Crystal & Case & Theory & Remark & E$_{seg}$ at the most favorable segregation site, relative to a substitutional site in bulk Mo (negative if bound) [eV] \\
\hline
Mn at the Σ19 (116)[1-10] symmetric tilt grain boundary in bcc Mo & one solute atom per 0.61 nm² & RPBE & the same calculation in r2SCAN missed its lab check & -1.04 \\